Calculated properties

- Ta5WC2N4 [Cm]: PET-OMat-S (machine-learned potential) formation energy -0.82 eV/atom
- Sc3PbC [Pm-3m]: WC theoretical E$_{gap}$ 0.00 eV